formula	space group	case	method	remark	result
interstitial O near the interface of amorphous HfO2 on amorphous In2O3	-	3.0 Å into the amorphous HfO2 from interface 2, bonded to 3 Hf + 1 O at charge 0, bonded to 3 Hf at charge -2, Fermi level at the VBM of amorphous In2O3, against O2 molecules	HSE06 hybrid DFT	one site in one model; not checked against measurements	ΔEf, charge state 0 0.71 eV; ΔEf, charge state -1 2.92 eV; ΔEf, charge state -2 4.28 eV
loss of one H atom from adsorbed CH2C(CH2)NH to the surface, forming CH2C(CH2)N* and H*, on Al-terminated NiAl(100)	-	-	harmonic transition-state theory on RPBE//rev-vdW-DF2	-	200 °C forward rate constant, log10(k/s⁻¹) 1.3; 300 °C forward rate constant, log10(k/s⁻¹) 3.3; 400 °C forward rate constant, log10(k/s⁻¹) 4.8; base-10 logarithm of the per-site reverse rate constant in s⁻¹ at 300 °C and unit coverages -3.1
amorphous Si4O5N2	-	reaction Si-N + HCl → Si-Cl + H-N of one molecule with one Si-N bond, at one 1.73 Å bond picked as typical, with the attacked Si bonded to 2 O and 2 N, and the leaving N to 3 Si at angles of 123° and 125° to the bond	r²SCAN+rVV10	a learned potential made the glass; the attacked bond doesn't fully break	calculated Γ-point band gap of the product supercell 4.24 eV
gas-phase formation of Rh(CH3S)(CO)2 and CH3CHCH2 from Rh(CH2CHCH2)(CO)2 and CH3SH by protonolysis	-	-	PBE0-D3(BJ)//ωB97X-D3(BJ)	the same calculation in ωB97M-V missed its lab check on activation energies; the saddle lies below the separated products	activation enthalpy at 298 K relative to the separated reactants on the singlet surface 15.3 kJ mol⁻¹
amorphous oxide of Ga and Zn in the atomic ratio 5:1	-	Ga atom (bonded to 4 O; 3.19 Å from the defect) at an O vacancy (charge +2; the missing O was bonded to 3 Ga; nearest metals Ga at 1.8 Å, Ga at 1.9 Å, Ga at 2.6 Å, Ga at 3.2 Å and Ga at 3.3 Å)	r2SCAN meta-GGA	not checked against measurements; a learned potential made the glass; includes a lasting rearrangement of the glass; without the cell's charged background, about 0.2 eV higher per unit of positive charge; with the core hole its sign may differ	Ga 1s binding energy shift in the initial-state approximation, relative to the Ga mean in the pristine film 0.00 eV; initial-state chemical shift of the Ga 1s XPS binding energy from the same atom's defect-free value -0.05 eV
RP Ba4Ti3O10	-	epitaxial (001) film at -2% misfit strain, I4/mmm symmetry, axes referred to the undistorted Ruddlesden-Popper cell, a ≤ b	DFT-LDA	the same calculation in PBEsol on the r2SCAN+rVV10 structure missed its lab check	clamped-ion permittivity ε∞,a 6.12; b-axis optical permittivity 6.12; high-frequency dielectric constant along c 5.72
gas-phase dissociative ionization e⁻ + TeH(OtBu) → Te(OtBu)⁺ + H + 2 e⁻	-	-	r²SCAN-D4//ωB97X-D3(BJ)	not checked against measurements	Eth (thermochemical, 0 K) 10.33 eV
SiC	#216	interstitial O at the Si core of the 90° Shockley partial, Burgers vector 1/6⟨112⟩, line along ⟨110⟩, glide plane (111), core structure: glide set, with the double-period reconstruction, one defect per 12.3 Å of line	HSE06 on r²SCAN geometries	the same calculation in r2SCAN missed its lab check in Si	defect–dislocation binding energy for q = 0, positive for attraction 3.46 eV
bare Mo(110) slab	-	N atom (in C8H24N4Ta; bonded to 2 C and Ta, and to Mo of the surface; one of 3 alike) of the adsorbed product of the step Ta(NMe2)5 → Ta(NMe2)4* + NMe2*, θ = 0.89 nm⁻²	r²SCAN ΔSCF on r²SCAN+rVV10 geometries	not checked against measurements; the product may have lower forms	core-level N 1s binding-energy shift (relative to N bonded to 2 C and Ta in gaseous Ta(NMe2)5, a mean over 5 such atoms, after adding the adsorbate-free surface's work function) 0.94 eV; initial-state part of the N 1s shift (relative to N bonded to 2 C and Ta in gaseous Ta(NMe2)5, a mean over 5 such atoms, after adding the adsorbate-free surface's work function) 2.98 eV; final-state (screening) part of the N 1s shift (relative to N bonded to 2 C and Ta in gaseous Ta(NMe2)5, a mean over 5 such atoms, after adding the adsorbate-free surface's work function) -2.04 eV
HfZrO4	Pc	Sc on Hf's site next to interstitial H, polar orthorhombic phase, Hf and Zr in alternate (001) planes, charge 0	r2SCAN meta-GGA	-	Bader effective charge of an individual O atom at a distance of 3.1 Å from the defect center -1.33 e; Bader effective charge of an individual Zr atom at a distance of 3.1 Å from the defect center 2.65 e; Bader effective charge of an individual Hf atom at a distance of 3.1 Å from the defect center 2.64 e; Bader effective charge of an individual Hf atom at a distance of 3.2 Å from the defect center 2.65 e; Bader effective charge of an individual O atom at a distance of 3.2 Å from the defect center -1.35 e; avg. Bader charge (2 O sites, 3.6 Å from defect center) -1.35 e
Si(111), with one H on each top Si atom, after adsorbing 3.5 H per nm²	-	removal of one surface atom as SiH2(g), 1.15 nm² cell	rev-vdW-DF2//r²SCAN+rVV10	not checked against measurements; a rebuilt layer, which a real surface needn't reach; an upper bound	lowest removal energy found among the sites, with any ligands supplied by the surface 2.77 eV
bulk Ga2O3	C2/m	etch reaction 1/2 Ga2O3(s) + 3 HCl(g) + N2H4(g) → GaCl3(N2H4)(g) + 1.5 H2O(g)	r²SCAN+rVV10	-	net reaction energy per atom removed -1.52 eV
the gas-phase dissociative ionization e⁻ + TiCl3(hmds) → TiCl3 + hmds⁺ (rearranged) + 2 e⁻	-	hmds: bis(trimethylsilyl)amido	B2GP-PLYP-D3(BJ)//ωB97X-D3(BJ)	not checked against measurements	Eth (thermochemical, 0 K) 9.70 eV
GaN	-	vacancy–Zn complex (Va_N–Zn_Ga), charge +1, spin 1/2, about Cs symmetry, nucleus: Ga with 4 N at 1.93 to 2.00 Å, 5.28 Å from the atom with the most spin, mean of 2 alike	HSE06 hybrid DFT	this charge is never the stable one; rough, as it's sensitive to the k-mesh; the isotropic part lacks core polarization	gallium-69 hyperfine parameter along the principal axis of weakest coupling 17.3 MHz; gallium-69 hyperfine parameter along the principal axis of second-strongest coupling 17.5 MHz; gallium-69 hyperfine parameter along the principal axis of strongest coupling 22.3 MHz
Ni	#225	open step along [11-2] on the (111) surface, no reconstruction, monolayer-high	r²SCAN+rVV10 on rescaled PBEsol geometries	this method missed its lab check	ratio of this step's formation energy per length to that of the close-packed B-type step with a triangular microfacet 1.23; step formation energy β per unit length extrapolated to infinite terrace width from 4.9–12.2 Å wide terraces 207.2 meV/Å
interstitial oxygen near the Al2O3/Si(001) heterointerface	-	0.6 Å into the Si from interface 2, the lower (001) face of Si against Al2O3, bonded to 2 Si at charge 0, bonded to 2 Al at charge -2	TASK	one site in one model; one charge is only metastable; not converged with the cell's size; its depth differs with its charge; the same calculation in HSE06 missed its lab check	0/-1 CTL with respect to the VBM of Si 1.74 eV; 0/-2 CTL with respect to the VBM of Si 1.04 eV